(110) NbRu2Ti surface (P4/mmm, No. 123), film 4.4 angstroms in thickness by DFT (LDA) -> work function Φ 4.2 eV